Calculations on an O atom (bonded to 1 Si at 1.64 Å and 2 Hf at 2.15 to 2.27 Å; 2.6 Å from the defect's centre; 0.2 Å into the amorphous SiO2 from the interface) at interstitial H (charge -1; 0.5 Å into the amorphous SiO2 from the interface) in a stack of a-Hf0.5Zr0.5O2/a-SiO2 stack with HSE06 (remark: one small model of the interface; includes a wider rearrangement of the stack) yield an IAO partial charge on O in the ground state of -0.87 e.
Calculations on an O atom (bonded to 2 Al at 1.80 to 1.88 Å, 1 Ga at 1.86 Å and 1 Zn at 1.99 Å; 4.6 Å from the defect's centre; 0.1 Å into the amorphous Al2O3 from the interface) at an O vacancy (charge +2; 0.2 Å into the amorphous InGa3Zn2O8 from the interface) in a stack of a-Al2O3/a-InGa3Zn2O8 stack with HSE06 (remark: one small model of the interface; includes a wider rearrangement of the stack) yield an IAO partial charge on O in the ground state of -0.94 e.
With HSE06, we obtain for an O atom (bonded to 3 Al at 1.80 to 1.95 Å; 4.8 Å from the defect's centre; 4.0 Å into the amorphous Al2O3 from the interface at the C face (000-1) of 4H-SiC) at an O vacancy (charge -1; spin moment 1 μB; 1.8 Å into the amorphous Al2O3 from the interface at the C face (000-1) of 4H-SiC) in a stack of Al2O3/4H-SiC(0001) (remark: one small model of the interface) an IAO partial charge on O in the ground state of -0.87 e.
Calculations on an O atom (bonded to 1 B at 1.36 Å and 1 Si at 1.63 Å with an angle of 141°; bonded to the added B; 1.7 Å into the amorphous SiO2 from the interface) at a Si dangling bond (backed by two O and one Si) with B in place of the Si (charge 0; 1.1 Å into the amorphous SiO2 from the interface) in a stack of SiO2 on Si0.75Ge0.25(110) biaxially strained to the Si lattice constant with HSE06 (remark: one small model of the interface) yield an IAO partial charge on O in the ground state of -0.67 e.
With HSE06, we obtain for an O atom (bonded to 1 N at 1.29 Å and 1 In at 2.11 Å with an angle of 114°; bonded to the added N; 0.5 Å into the amorphous InGa3Zn2O8 from the interface) at an O vacancy with added N (charge +4; spin moment 1 μB; at the interface) in a stack of a-HfO2/a-InGa3Zn2O8 stack (remark: one small model of the interface; includes a wider rearrangement of the stack; atoms move off their sites) an IAO partial charge on O in the ground state of -0.41 e.
Calculations on an O atom (bonded to 3 Si at 1.82 to 1.84 Å; 0.3 Å from the defect's centre; 2.5 Å into the 4H-SiC from the interface) at a C vacancy (charge +1; spin moment 1 μB; 2.2 Å into the 4H-SiC from the interface) in a stack of SiO2/4H-SiC(11-20) with HSE06 (remark: one small model of the interface; atoms move off their sites) yield an IAO partial charge on O in the ground state of -0.78 e.